Simulation summary

At the r2SCAN level, TaCoRh2 [P4/mmm] shows a Drude plasma frequency of 4.60 eV, a Fermi velocity vF (rms) of 4.74 ×10⁵ m/s, an interconnect figure of merit ρλ of 12.4 ×10⁻¹⁶ Ω m², a minimum plasma energy ħω_p of 4.41 eV, a largest principal value of ωp of 4.95 eV and a resistivity × MFP along the best axis of 10.6 ×10⁻¹⁶ Ω m².
At the r2SCAN level, inverse perovskite Er3InN shows a Drude plasma frequency of 3.33 eV, a Fermi velocity vF (rms) of 4.99 ×10⁵ m/s and an interconnect figure of merit ρλ of 22.2 ×10⁻¹⁶ Ω m².
At the r2SCAN level, V4InC2S [P-6m2] shows a Drude plasma frequency of 3.71 eV, a Fermi velocity vF (rms) of 2.97 ×10⁵ m/s, an interconnect figure of merit ρλ of 11.9 ×10⁻¹⁶ Ω m², a minimum plasma energy ħω_p of 2.52 eV, a largest principal value of ωp of 4.17 eV and a resistivity × MFP along the best axis of 9.47 ×10⁻¹⁶ Ω m².
At the r2SCAN level, Pd2PtP [Pnma] shows a Drude plasma frequency of 3.41 eV, a Fermi velocity vF (rms) of 4.20 ×10⁵ m/s, an interconnect figure of merit ρλ of 19.1 ×10⁻¹⁶ Ω m², a minimum plasma energy ħω_p of 3.23 eV, a largest principal value of ωp of 3.54 eV and a resistivity × MFP along the best axis of 18.4 ×10⁻¹⁶ Ω m².
At the r2SCAN level, Pt3GaB [P21/m] shows a Drude plasma frequency of 4.60 eV, a Fermi velocity vF (rms) of 7.06 ×10⁵ m/s, an interconnect figure of merit ρλ of 17.5 ×10⁻¹⁶ Ω m², a minimum plasma energy ħω_p of 3.36 eV, a largest principal value of ωp of 5.12 eV and a resistivity × MFP along the best axis of 14.3 ×10⁻¹⁶ Ω m².
According to r2SCAN, Cr2Ni3Pt3 [Pmmm] has a Drude plasma frequency of 4.36 eV, a Fermi velocity vF (rms) of 2.88 ×10⁵ m/s, an interconnect figure of merit ρλ of 9.14 ×10⁻¹⁶ Ω m², a minimum plasma energy ħω_p of 3.64 eV, a largest principal value of ωp of 4.72 eV and a resistivity × MFP along the best axis of 7.94 ×10⁻¹⁶ Ω m².
At the r2SCAN level, U2Mo3Ge4 [P21/c] shows a Drude plasma frequency of 1.84 eV, a Fermi velocity vF (rms) of 1.78 ×10⁵ m/s, an interconnect figure of merit ρλ of 28.7 ×10⁻¹⁶ Ω m², a minimum plasma energy ħω_p of 1.69 eV, a largest principal value of ωp of 2.01 eV and a resistivity × MFP along the best axis of 25.1 ×10⁻¹⁶ Ω m².
At the r2SCAN level, TbMgSn [I4/mmm] shows a Drude plasma frequency of 3.11 eV, a Fermi velocity vF (rms) of 5.16 ×10⁵ m/s, an interconnect figure of merit ρλ of 27.6 ×10⁻¹⁶ Ω m², a minimum plasma energy ħω_p of 2.13 eV, a largest principal value of ωp of 3.50 eV and a resistivity × MFP along the best axis of 22.2 ×10⁻¹⁶ Ω m².